Computed values

1. Ag$_{3}$CdNiSe$_{4}$ (P-43m), +1% strain applied along the [001] axis: PBE magnetic moment 0.12 μB per atom